DFT results

Crystal	Symmetry	System	Method	Remark	Result
Sr6Mg2N	Fm-3m	Sr_i^0 defect, 36-atom cell	HSEsol	-	electronic density of states near the Fermi level (within about 0.4 eV) 0.751 states/eV per atom
Sr3CoC3N3	P63/m	(0001) slab, 10.7 Å film	N12-SX	-	EA 1.44 eV
FeB-type titanium monosilicide	-	-	DFT-PBEsol	-	electronic density of states near the Fermi level (within about 0.4 eV) 0.398 states/eV per atom
Hf6MnZn5	Immm	(001) surface, 20.5 Å film	DFT-PBEsol	-	γ_surf 1.89 J m⁻²
arsenopyrite-type FeAsTe	-	(010) slab, 9.1 Å film	DFT-HSE06	-	calculated smallest direct gap 1.355 eV
Hf2TaS4Te2	P3m1	-	rVV10	-	electronic density of states near the Fermi level (within about 0.4 eV) 0.385 states/eV per atom
Cd3Zn2SSe4	R3m	(11-20) slab, 4.1 Å film	DFT-r2SCAN	-	ionization potential (IP) 6.07 eV
MoCr8	-	thin (101)-oriented layer, about 8 Å thick ({310} on the underlying cubic axes), with V for the outermost Cr	DFT-r2SCAN	-	calculated energy band gap 0.00 eV
NbVO5	P21/m	(010) surface, 3.7 Å film	N12	-	EA 4.76 eV
Ga2PbBr6	R3	V_Br^0 defect (site 2 of 2), 36-atom cell, from the pure elements	rVV10	-	defect formation enthalpy ΔHf 2.69 eV
Hf3Cr2Mn7	C2/m	Mn_Hf^0 defect (20-fold site), 36-atom cell	DFT-PBEsol	doubtful	average outward displacement of the defect's nearest neighbors -0.031 Å; maximum atomic displacement in the host lattice 0.093 Å
alpha-PbO2-type manganese difluoride	-	V_F^0 defect, 24-atom cell	DFT-PBEsol	-	total magnetic moment per cell 1 Bohr magnetons; maximum local spin moment 4.308 Bohr magnetons
Sc3AgZn8	P3m1	-	DFT-HSE06	-	mean atomic volume 16.7 Å³/atom
Sc2Pt3Sn	P-3m1	(10-10) slab, 4.0 Å film	SevenNet-l3i5 (machine-learned potential)	-	γ_surf 1.03 J m⁻²
BaPd2P4	I4/mmm	(100) surface, 10.2 Å film	DFT-HSE06	-	electronic density of states near the Fermi level (within about 0.2 eV) 0.120 states/eV per atom
C54 TiSi2	Fddd	Mg substituting for Si, 1 in 24	DFT-HSE06	-	electronic density of states near the Fermi level (within about 0.4 eV) 0.317 states/eV per atom